amorphous In-Ga-Zn oxide (In:Ga:Zn = 3:1:2), O atom (bonded to 1 In, 1 Ga and 1 Zn; 3.01 Å from the defect) at an O vacancy (charge +2; the missing O was bonded to 2 In, 1 Ga and 1 Zn; nearest metals In at 2.1 Å, In at 2.3 Å, Ga at 2.4 Å, Zn at 2.9 Å and Ga at 3.3 Å) by r2SCAN (remark: such values missed their lab check; a learned potential made the glass; includes a lasting rearrangement of the glass) => C_Q(¹⁷O) 5.13 MHz, electric field gradient asymmetry parameter 0.33
Zn-O bond cleavage in Zn(OH)(H2O)2-OSn(OH)3 (a cluster model for In, Ga, Zn or Sn oxides such as IGZO or ITO) by HF2⁻ in aqueous solution, extra explicit waters: 3, etchant: 1 M, path: new group binds to the metal first by PBE0-D3(BJ)/SMD//B3LYP-D4 (remark: this method missed its lab check; the metal has fewer neighbors than in many solids, so may react far more easily than its film; the metal may hold too few waters; ωB97M-V's barriers on metals are below measured ones; forms with a further bridge, which can be much lower, were left out) => Gibbs energy of activation at 25 °C taken as the largest increase from the reactants or any preceding minimum 38.9 kJ mol⁻¹, log10 of the pseudo-first-order Eyring rate constant per bond in s⁻¹ at 25 °C and 1 mol/L etchant 6.0
gaseous ZrMe, name: methylzirconium by ωB97M-V//ωB97X-D3(BJ) (remark: not checked against measurements; a ground state's spin is unsure) => ionisation energy (vertical) 6.22 eV, adiabatic IE 6.20 eV, EA (vertical) 0.55 eV, EA (adiabatic) 0.62 eV
a-InGaZnO (In:Ga:Zn = 2:1:1), O atom (neighbours Ga at 1.83 Å (which has 4 O), Zn at 1.92 Å (4 O), In at 2.17 Å (5 O), In at 2.63 Å (6 O); 2.9 Å from the defect) at an O vacancy (charge +2; the missing O was bonded to 2 In and 1 Ga; nearest metals In at 2.3 Å, Ga at 2.4 Å, In at 2.4 Å, In at 2.7 Å and Ga at 3.5 Å), broadening of 1 eV, energy axis shifted so the ZnO peak matches experiment by r²SCAN with a full core hole (remark: such values missed their lab check; a learned potential made the glass; includes a lasting rearrangement of the glass) => onset energy of the oxygen K-edge NEXAFS spectrum at the 0.25 Mb level 532.00 eV, center of gravity of the O K-edge absorption from 528 to 548 eV 538.53 eV, location of the 1st of 3 maxima in the O K-edge absorption cross-section 533.6 eV, position of the 2nd of 3 oxygen K-edge absorption peaks 535.9 eV, O K-edge XANES peak position (peak 3 of 3) 537.9 eV
c-diindium trioxide, substitutional Cu impurity at the In site (CuIn), 6-fold O-coordinated In site, mean distance 2.19 Å, total magnetic moment 2 μB for q = 0 and 1 μB for q = -1, metastable configuration for q = 0 by HISS (remark: such values missed their lab check) => FWHM at 0 K of the luminescence from electron capture by a centre of charge 0 0.53 eV
N on O's site in amorphous In-Ga-Zn oxide (In:Ga:Zn = 1:1:2), at an O site originally bonded to In at 2.04 Å, Zn at 2.07 Å, Zn at 2.10 Å, In at 2.17 Å by HISS (remark: a learned potential made the glass; not checked against measurements, and a related check on crystals missed; a single hole may be bound too weakly; one site in one model) => U_eff -0.03 eV
alpha-aluminum(III) oxide [R-3c], Cl–C defect pair (ClO–CAl), defect charge +2, C1 point symmetry by PBEsol at r²SCAN's lattice => average C–O bond length over 3 bonds to the defect C 1.296 Å
F dopant at the O site of amorphous Ga-Zn-O with cation ratio Ga:Zn = 1:2, fourfold oxygen site, Zn–O bonds of 1.90, 1.92, 1.95 and 2.04 Å before substitution, εF at the CBM, ½F2 and ½O2 as references by r2SCAN (remark: a learned potential made the glass; not checked against measurements; one site in one model) => defect formation energy, q = +1 -0.87 eV
perovskite compound SrTiO3, (110) film at -2% biaxial strain, space group Imm2, pseudocubic axes a ≤ b, single domain at 0 K and fixed strain by PBEsol (remark: the same calculation in r2SCAN+rVV10 missed its lab check; functionals disagree on whether it's polar; seems to include a switch that may be irreversible; the cell is polar, so this may be a frozen ferroelectric's response; r2SCAN+rVV10 missed a lab check of how strain shifts anatase's soft mode; omits the quantum motion that keeps real SrTiO3 non-polar) => out-of-plane induced polarization at 1 MV/cm (softer sense) 35.27 μC cm⁻², out-of-plane energy storage density at 1 MV/cm (softer polarity) 4.88 J/cm³
molybdenite (moly disulfide) [P63/mmc], substitutional Sr impurity at the Mo site (SrMo), Δμi = 0 for all elements, relative to the elemental phases by HSE06 (remark: a lower state may be missing; a hybrid suits this metal reservoir poorly; not checked against measurements) => formation energy (EF = Eg/2) 4.78 eV, ground-state defect charge for EF − EV = Eg/2 -1 e, ΔEf(q = -1) with the Fermi energy at the VBM 5.51 eV, ΔEf(q = -2) with the Fermi energy at the VBM 6.42 eV
diplatinum silicide (100) [I4/mmm], Pt atom 2.06 Å beneath the outermost atom of a relaxed 1×1 slab, Pt–Si-terminated on both sides, thickness 15.8 Å, interlayer spacing 1.97 Å at the cleavage plane by r2SCAN => outward displacement from the ideal bulk position -0.01 Å, magnitude of the lateral shift from the unrelaxed bulk position 0.02 Å, QTAIM atomic charge -0.76 e, d_min(Pt-Si) 2.461 Å
non-crystalline InGaZnO4, O atom (bonded to 2 In and 1 Ga; 3.43 Å from the defect) at an O vacancy holding one H (charge -1; as H on metal; the missing O was bonded to 2 Ga and 1 Zn; nearest metals In at 2.0 Å, In at 2.1 Å, In at 2.4 Å, Ga at 2.8 Å and Ga at 3.5 Å) by r2SCAN (remark: not checked against measurements; a learned potential made the glass; it may ionize in a larger cell; metals trap two of the electrons, and in HSE06 such forms are almost never as stable as charge +1; without the cell's charged background, about 0.2 eV higher per unit of positive charge; with the core hole its sign may differ) => O 1s XPS binding energy shift (initial-state approximation) referenced to the mean of all O sites in the defect-free film -0.18 eV, initial-state chemical shift of the O 1s XPS binding energy from the same atom's defect-free value -0.11 eV